DFT results

Task: estimate the DD-PBE0 on HSE06 geometries result for a Ti_La center in hexagonal lanthanum sesquioxide [#164] (charge 0, spin 1/2, about Cs symmetry, nucleus: La with 7 O at 2.37 to 2.79 Å, 3.95 Å from the atom with the most spin, mean of 2 alike).
Answer: integrated spin magnetization in the atom's Voronoi volume 0.002 electrons

Q: What does DFT-r2SCAN give for Ti-site Au in amorphous Ti42C17N41 (site average) (remark: not checked against measurements; a learned potential made the glass; some hops differ from the host atom's; some hops don't start from their lowest state; only 2 sites gave a value; sites were chosen for an easy hop of the host's atom)?
A: The dopant–vacancy pair binding energy, adjacent Ti vacancy, positive if attractive is 0.04 eV.

Q: What does ωB97X-D3(BJ) give for gaseous MnCp(CO)(SMe2) (name: carbonyl(cyclopentadienyl)(dimethyl sulfide)manganese)?
A: The zero-point energy is 4.670 eV.

Q: What does r2SCAN+rVV10 give for antipolar orthorhombic (Pbca) Hf0.5Zr0.5O2 with Sr on 3.12% of the cation sites and compensating vacancies on 1.56% of the O sites (clamped to the polar phase's (111) plane at 0% biaxial strain, in its own lowest orientation, one quasi-random Zr16Hf15SrO63 cell)?
A: The effective coordination number (ECN) of Sr is 6.3, the d_mean(Sr), bond length is 2.460 Å, the effective coordination number (ECN) of Hf is 6.7, the d_mean(Hf), bond length is 2.130 Å, the effective coordination number (ECN) of Zr is 6.7 and the d_mean(Zr), bond length is 2.148 Å.

Task: estimate the DFT-r2SCAN result for an O atom (bonded to 3 In and 1 Zn; 2.65 Å from the defect) at an O vacancy holding two H (charge 0; as two H on metals; the missing O was bonded to 3 In; nearest metals In at 2.1 Å, In at 2.2 Å, In at 2.2 Å, In at 3.0 Å and In at 3.4 Å) in amorphous InGaZnO_x (In/Ga/Zn molar ratio 4/1/1) (remark: such values missed their lab check; a learned potential made the glass).
Answer: ¹⁷O quadrupolar coupling constant C_Q -1.40 MHz and electric-field-gradient (EFG) asymmetry η 0.60

Task: estimate the RPBE//rev-vdW-DF2 result for the reaction SiH4* + F* → SiH3* + HF* on Si-terminated IrSi(011) (axes b < a < c) precovered with 5.1 F per nm² (1.57 nm² cell) (remark: not checked against measurements; an adsorbed state may be short-lived; it may split as it lands; the surface itself rearranges; the layer rearranges into a higher form than its reference, and a lower one may exist).
Answer: surface reaction energy ΔE, each adsorbate in its own cell -1.11 eV

Q: What does ωB97M-V/SMD//B3LYP-D4 give for the aqueous cleavage of the Si-Si bond of SiH(SiH3)2-SiH3 (a cluster model of silicon) by water (6 further explicit waters, in pure water, associative path) (remark: this method missed its lab check; in ωB97M-V/SMD it lies below a neighboring minimum, so is no barrier from that side)?
A: The relative Gibbs free energy of TS1 (Si-O bond forming and 2 H transfers, 25 °C, separated reactants set to zero) is 108.0 kJ mol⁻¹.

Q: What does RPBE at r2SCAN's lattice give for the F_Te-V_Cd complex in cadmium(II) telluride (charge +1, Cs symmetry, local vibrational mode: the 2nd highest of 2 found about its light atoms) (remark: the structure may be metastable in r2SCAN)?
A: The harmonic frequency calculated in the 64-atom host supercell with one k-point is 208 cm⁻¹.